| compound | symmetry | case | functional | remark | electron affinity [eV] | experiment |
|---|---|---|---|---|---|---|
| low-temperature orthorhombic sodium cyanide(001) slab | Pmmn | 14.6 Å film | r2SCAN meta-GGA | - | 2.54 | - |
| CdGa2GeO6(001) slab | C2/c | 5.2 Å film | DFT (PBEsol) | - | 5.15 | - |
| WMoS2Te2 | Pm | atomically thin sheet, 1 layer | TASK | doubtful | 4.62 | - |
| YSiO | R-3m | (11-20) surface, 7.5 Å film | DFT (PBEsol) | - | 3.56 | - |
| YSeF | P63/mmc | (11-20) surface, 3.9 Å film | r2SCAN meta-GGA | - | 4.83 | - |
| Pb2GeBr6 | P-31m | atomically thin sheet, 4 layers | r²SCAN+rVV10 | - | 3.86 | - |
| TiSi2C3(010) slab | Imm2 | 9.6 Å film | BLYP | - | 4.83 | - |
| Bi2Te3 (dibismuth tritelluride) | R3m | atomically thin sheet, 1 layer | rVV10 | - | 4.69 | Bi2Te3 (R-3m): electron affinity = 5.2 eV |
| BiNbO4 (bismuth orthoniobate) | C2/c | (010)-oriented surface, 16.8 Å film | HISS+SOC | - | 4.78 | - |
| 2H-YCuO2(11-20) slab | P63/mmc | 7.0 Å film | r²SCAN+D3(BJ) | - | 1.72 | - |
| InAl3As2Sb2(11-20) slab | P3m1 | 6.4 Å film | r2SCAN meta-GGA | - | 4.38 | - |
| Ca2SnTe3(11-20) slab | P-3m1 | 8.9 Å film | DFT (PBEsol) | - | 3.14 | - |